First-principles data

Calculations on cyclo[C(O)CH2CH2CCHCH2CH2CH]* → cyclo[C(O)CCH2CH2CHCCH2CH2]* + H* on Pt(111) with harmonic transition-state theory on rev-vdW-DF2 (remark: this method missed its lab check on barriers) yield a decadic logarithm of the forward rate coefficient in s⁻¹ at 200 °C of 8.9, a decadic logarithm of the forward rate coefficient in s⁻¹ at 300 °C of 9.6, a decadic logarithm of the forward rate coefficient in s⁻¹ at 400 °C of 10.1 and a log10 of the reverse reaction rate per site in s⁻¹ at unit coverages and 300 °C of 7.4.
With harmonic transition-state theory on optB88-vdW//rev-vdW-DF2, we obtain for the reaction HCOOH* → HCOO* + H* on Ir(111) precovered with 1.9 acac per nm² (1.61 nm² cell, acac: acetylacetonate) (remark: the same calculation in rev-vdW-DF2 missed its lab check on clean surfaces' barriers) a decadic logarithm of the forward rate coefficient in s⁻¹ at 200 °C of 10.5, a decadic logarithm of the forward rate coefficient in s⁻¹ at 300 °C of 10.9, a decadic logarithm of the forward rate coefficient in s⁻¹ at 400 °C of 11.2 and a log10 of the reverse reaction rate per site in s⁻¹ at unit coverages and 300 °C of 5.5.
With harmonic transition-state theory on rev-vdW-DF2, we obtain for the surface reaction CH3OH(ads) → CH3O(ads) + H(ads) on Ru(10-15) precovered with 1.8 ethylcyclopentadienyl groups per nm² (cell cross-section 1.69 nm^2) (remark: this method missed its lab check on clean surfaces' barriers) a decadic logarithm of the forward rate coefficient in s⁻¹ at 200 °C of 9.6, a decadic logarithm of the forward rate coefficient in s⁻¹ at 300 °C of 10.2, a decadic logarithm of the forward rate coefficient in s⁻¹ at 400 °C of 10.6 and a log10 of the reverse reaction rate per site in s⁻¹ at unit coverages and 300 °C of 0.0.
With harmonic transition-state theory on rev-vdW-DF2, we obtain for the bond scission of adsorbed CHCCHCHCHCC that gives CCCHCHCHCC* and H* on rhodium (100) (remark: this method missed its lab check on barriers) a decadic logarithm of the forward rate coefficient in s⁻¹ at 200 °C of 4.7, a decadic logarithm of the forward rate coefficient in s⁻¹ at 300 °C of 6.2, a decadic logarithm of the forward rate coefficient in s⁻¹ at 400 °C of 7.3 and a log10 of the reverse reaction rate per site in s⁻¹ at unit coverages and 300 °C of 7.3.
Calculations on the reaction Mo((CH3)3CN)2(N(CH3)2)2* → Mo((CH3)3CN)2(CH3NCH2)(N(CH3)2)* + H* on Mo(110) precovered with 14.3 Si per nm² (1.75 nm² cell) with harmonic transition-state theory on optB88-vdW//rev-vdW-DF2 (remark: the same calculation in rev-vdW-DF2 missed its lab check on clean surfaces' barriers; an adsorbed state may be short-lived) yield a decadic logarithm of the forward rate coefficient in s⁻¹ at 200 °C of -4.5, a decadic logarithm of the forward rate coefficient in s⁻¹ at 300 °C of -1.4 and a decadic logarithm of the forward rate coefficient in s⁻¹ at 400 °C of 0.8.
With harmonic transition-state theory on RPBE//rev-vdW-DF2, we obtain for bond scission in adsorbed SiFCH3 yielding SiCH3* + F* on the Ni/Si termination of NiSi(010) (Miller indices for b < a < c) a decadic logarithm of the forward rate coefficient in s⁻¹ at 200 °C of 9.4, a decadic logarithm of the forward rate coefficient in s⁻¹ at 300 °C of 9.9, a decadic logarithm of the forward rate coefficient in s⁻¹ at 400 °C of 10.2 and a log10 of the reverse reaction rate per site in s⁻¹ at unit coverages and 300 °C of 6.4.
With harmonic transition-state theory on rev-vdW-DF2, we obtain for the reaction HMe-amd* → Me-amd* + H* on Al-terminated Ni2Al3(10-11) (HMe-amd: N,N'-dimethylacetamidine, Me-amd: N,N'-dimethylacetamidinate) (remark: this method missed its lab check on barriers) a decadic logarithm of the forward rate coefficient in s⁻¹ at 200 °C of 4.3, a decadic logarithm of the forward rate coefficient in s⁻¹ at 300 °C of 6.1, a decadic logarithm of the forward rate coefficient in s⁻¹ at 400 °C of 7.3, a log10 of the reverse reaction rate per site in s⁻¹ at unit coverages and 300 °C of -1.3 and a log10 of the reaction probability per gas-surface collision at 300 °C of 0.0.
With harmonic transition-state theory on RPBE//rev-vdW-DF2, we obtain for the reaction PtCl2(CO)2* → PtCl2(CO)* + CO* on Si-terminated PtSi(011) (axes b < a < c) precovered with 3.8 N(CH3)2 per nm² (cell cross-section 1.58 nm^2) (remark: an adsorbed state may be short-lived; it may split as it lands; DFT didn't follow the whole path; may be too fast, as any rise to the separated fragments isn't counted; the reactant is unbound in this method, so this means little) a decadic logarithm of the forward rate coefficient in s⁻¹ at 200 °C of 5.7, a decadic logarithm of the forward rate coefficient in s⁻¹ at 300 °C of 7.1 and a decadic logarithm of the forward rate coefficient in s⁻¹ at 400 °C of 8.1.
Calculations on the reaction RuHF4* → RuF4* + H* on Al/Ru-terminated RuAl(110) with harmonic transition-state theory on rev-vdW-DF2 (remark: this method missed its lab check on barriers) yield a decadic logarithm of the forward rate coefficient in s⁻¹ at 200 °C of 12.3, a decadic logarithm of the forward rate coefficient in s⁻¹ at 300 °C of 12.6, a decadic logarithm of the forward rate coefficient in s⁻¹ at 400 °C of 12.8 and a log10 of the reverse reaction rate per site in s⁻¹ at unit coverages and 300 °C of 6.1.
With harmonic transition-state theory on optB88-vdW//rev-vdW-DF2, we obtain for SiHCl3* → SiCl3* + H* on the Si-terminated TaSi2(10-12) surface with 3.9 N(CH3)2/nm² preadsorbed (cell cross-section 1.53 nm^2) (remark: the same calculation in rev-vdW-DF2 missed its lab check on clean surfaces' barriers; the barrier may be too low, as DFT didn't follow the whole path; may be too fast, as any rise to the separated fragments isn't counted) a decadic logarithm of the forward rate coefficient in s⁻¹ at 200 °C of 0.6, a decadic logarithm of the forward rate coefficient in s⁻¹ at 300 °C of 2.7, a decadic logarithm of the forward rate coefficient in s⁻¹ at 400 °C of 4.2 and a decadic logarithm of the reactive sticking coefficient at 300 °C in the absence of blocking by the layer of -9.4.
With harmonic transition-state theory on r2SCAN+rVV10//rev-vdW-DF2, we obtain for the reaction SiHOC(CH3)(CHC(CH3)(O))* → SiOC(CH3)(CHC(CH3)(O))* + H* on Co/Si-terminated CoSi2(110) (remark: the same calculation in rev-vdW-DF2 missed its lab check on barriers) a decadic logarithm of the forward rate coefficient in s⁻¹ at 200 °C of 7.2, a decadic logarithm of the forward rate coefficient in s⁻¹ at 300 °C of 8.3, a decadic logarithm of the forward rate coefficient in s⁻¹ at 400 °C of 9.1 and a log10 of the reverse reaction rate per site in s⁻¹ at unit coverages and 300 °C of 9.8.
With harmonic transition-state theory on r2SCAN+rVV10//rev-vdW-DF2, we obtain for the reaction Ti(CH3CH(CH3)O)4* → Ti(CH3CH(CH3)O)3(CH3C(CH3)O)* + H* on Si-terminated C54-TiSi2(111) precovered with 2.8 CH3CH(CH3)O per nm² (cell cross-section 1.82 nm^2) (remark: the same calculation in rev-vdW-DF2 missed its lab check on clean surfaces' barriers; the surface itself rearranges; the search may have missed a lower arrangement of the layer; may be too fast, as any rise to the separated fragments isn't counted) a decadic logarithm of the forward rate coefficient in s⁻¹ at 200 °C of -5.2, a decadic logarithm of the forward rate coefficient in s⁻¹ at 300 °C of -2.2, a decadic logarithm of the forward rate coefficient in s⁻¹ at 400 °C of 0.0 and a decadic logarithm of the reactive sticking coefficient at 300 °C in the absence of blocking by the layer of -12.9.
Calculations on WO2(C2H5)Cl(ads) → WO2Cl(ads) + C2H5(ads) on W(110) with harmonic transition-state theory on r2SCAN+rVV10//rev-vdW-DF2 (remark: the same calculation in rev-vdW-DF2 missed its lab check on barriers) yield a decadic logarithm of the forward rate coefficient in s⁻¹ at 200 °C of 7.4, a decadic logarithm of the forward rate coefficient in s⁻¹ at 300 °C of 8.4, a decadic logarithm of the forward rate coefficient in s⁻¹ at 400 °C of 9.0 and a log10 of the reverse reaction rate per site in s⁻¹ at unit coverages and 300 °C of 2.3.
Calculations on the elementary step CH3CCHC(CH2)O* → CH3CCHCCH2* + O* on the Al/Cu-terminated θ-CuAl2(101) surface with harmonic transition-state theory on optB88-vdW//rev-vdW-DF2 (remark: the same calculation in rev-vdW-DF2 missed its lab check on barriers) yield a decadic logarithm of the forward rate coefficient in s⁻¹ at 200 °C of 10.0, a decadic logarithm of the forward rate coefficient in s⁻¹ at 300 °C of 10.6, a decadic logarithm of the forward rate coefficient in s⁻¹ at 400 °C of 11.0 and a log10 of the reverse reaction rate per site in s⁻¹ at unit coverages and 300 °C of 0.6.
Calculations on the reaction TiCp2* → Ti(cyclo[CCHCHCHCH])(Cp)* + H* on Si/Ti-terminated Ti5Si3(0001) with harmonic transition-state theory on optB88-vdW//rev-vdW-DF2 (remark: the same calculation in rev-vdW-DF2 missed its lab check on barriers; the program warned about an electronic state) yield a decadic logarithm of the forward rate coefficient in s⁻¹ at 200 °C of 4.6, a decadic logarithm of the forward rate coefficient in s⁻¹ at 300 °C of 6.0 and a decadic logarithm of the forward rate coefficient in s⁻¹ at 400 °C of 7.0.
Calculations on the reaction tmeda* → CH3N(CH3)CH2CHN(CH3)CH3* + H* on Al-terminated NiAl(100) (tmeda: tetramethylethylenediamine) with harmonic transition-state theory on RPBE//rev-vdW-DF2 yield a decadic logarithm of the forward rate coefficient in s⁻¹ at 200 °C of -0.4, a decadic logarithm of the forward rate coefficient in s⁻¹ at 300 °C of 2.0, a decadic logarithm of the forward rate coefficient in s⁻¹ at 400 °C of 3.6, a log10 of the reverse reaction rate per site in s⁻¹ at unit coverages and 300 °C of -3.3 and a log10 of the reaction probability per gas-surface collision at 300 °C of -16.7.
With harmonic transition-state theory on r2SCAN+rVV10//rev-vdW-DF2, we obtain for the reaction Si3H8* → SiH3SiHSiH3* + H* on Si-terminated Mo3Si(110) precovered with 3.0 CO per nm² (1.35 nm² cell) (remark: the same calculation in rev-vdW-DF2 missed its lab check on clean surfaces' barriers; it may split as it lands) a decadic logarithm of the forward rate coefficient in s⁻¹ at 200 °C of 8.9, a decadic logarithm of the forward rate coefficient in s⁻¹ at 300 °C of 9.7 and a decadic logarithm of the forward rate coefficient in s⁻¹ at 400 °C of 10.2.
With harmonic transition-state theory on r2SCAN+rVV10//rev-vdW-DF2, we obtain for the reaction HF* → F* + H* on Al/Ir-terminated IrAl(110) precovered with 11.7 F per nm² (1.02 nm² cell) (remark: the same calculation in rev-vdW-DF2 missed its lab check on clean surfaces' barriers; the surface itself rearranges; the layer rearranges into a lower form than its reference; the layer has a lower arrangement that the search missed; counts from the reactant's rearranged layer; the top may be too high, as its layer is in a higher form than the reactant's; may include a further rebuilding of the surface) a decadic logarithm of the forward rate coefficient in s⁻¹ at 200 °C of 9.0, a decadic logarithm of the forward rate coefficient in s⁻¹ at 300 °C of 9.8 and a decadic logarithm of the forward rate coefficient in s⁻¹ at 400 °C of 10.3.
With harmonic transition-state theory on RPBE//rev-vdW-DF2, we obtain for the reaction Hf(MeCp)2* → Hf(cyclo[C(CH2)CHCHCHCH])(MeCp)* + H* on Si-terminated HfSi(210) (axes b < c < a) (remark: the barrier may be too low, as DFT didn't follow the whole path) a decadic logarithm of the forward rate coefficient in s⁻¹ at 200 °C of 6.6, a decadic logarithm of the forward rate coefficient in s⁻¹ at 300 °C of 7.7 and a decadic logarithm of the forward rate coefficient in s⁻¹ at 400 °C of 8.5.
Calculations on the reaction Zr(MeCp)2* → Zr(cyclo[C(CH2)CHCHCHCH])(MeCp)* + H* on Al-terminated D023-ZrAl3(110) with harmonic transition-state theory on optB88-vdW//rev-vdW-DF2 (remark: the same calculation in rev-vdW-DF2 missed its lab check on barriers) yield a decadic logarithm of the forward rate coefficient in s⁻¹ at 200 °C of 0.6, a decadic logarithm of the forward rate coefficient in s⁻¹ at 300 °C of 2.7, a decadic logarithm of the forward rate coefficient in s⁻¹ at 400 °C of 4.2 and a log10 of the reverse reaction rate per site in s⁻¹ at unit coverages and 300 °C of 6.2.
With harmonic transition-state theory on rev-vdW-DF2, we obtain for the surface step [CH3][N]1[Si]2[N]([CH3])[C]12[CH3]* → cyclo[C(CH3)N(CH3)SiN(CH3)]* on Co(0001) (remark: this method missed its lab check on barriers; an earlier saddle may be higher; further bonds break past the saddle) a decadic logarithm of the forward rate coefficient in s⁻¹ at 200 °C of 3.3, a decadic logarithm of the forward rate coefficient in s⁻¹ at 300 °C of 4.3, a decadic logarithm of the forward rate coefficient in s⁻¹ at 400 °C of 5.1 and a common logarithm of the rate constant of the back reaction in s⁻¹ at 300 °C of 10.4.
Calculations on cleavage of MoO2Br2* into MoOBr2* + O* on a tetragonal MoSi2(112) slab terminated by Si and pre-covered by 4.0 N(CH3)2 per nm² (cell cross-section 1.24 nm^2) with harmonic transition-state theory on rev-vdW-DF2 (remark: this method missed its lab check on clean surfaces' barriers; the surface itself rearranges; may be too fast, as any rise to the separated fragments isn't counted) yield a decadic logarithm of the forward rate coefficient in s⁻¹ at 200 °C of 9.7, a decadic logarithm of the forward rate coefficient in s⁻¹ at 300 °C of 10.2 and a decadic logarithm of the forward rate coefficient in s⁻¹ at 400 °C of 10.7.
Calculations on *Hf(NH3)Cl4 → *Hf(NH3)Cl3 + *Cl on the Hf/N-terminated HfN(100) facet with harmonic transition-state theory on rev-vdW-DF2 (remark: this method missed its lab check on barriers) yield a decadic logarithm of the forward rate coefficient in s⁻¹ at 200 °C of 2.6, a decadic logarithm of the forward rate coefficient in s⁻¹ at 300 °C of 4.4, a decadic logarithm of the forward rate coefficient in s⁻¹ at 400 °C of 5.6 and a log10 of the reverse reaction rate per site in s⁻¹ at unit coverages and 300 °C of 9.9.
With harmonic transition-state theory on RPBE//rev-vdW-DF2, we obtain for the reaction Ni(tmeda)(C2H5)Cl* + H* → Ni(tmeda)Cl* + C2H6* on Ni(111) (tmeda: tetramethylethylenediamine) (remark: the barrier may be far too high, as the path may not begin at the reactant's lowest pose; only an estimate, as no saddle converged; further bonds break past the saddle) a log10 of the forward reaction rate per site in s⁻¹ at unit coverages and 200 °C of 10.2, a log10 of the forward reaction rate per site in s⁻¹ at unit coverages and 300 °C of 10.8, a log10 of the forward reaction rate per site in s⁻¹ at unit coverages and 400 °C of 11.2 and a log10 of the reverse reaction rate per site in s⁻¹ at unit coverages and 300 °C of -4.6.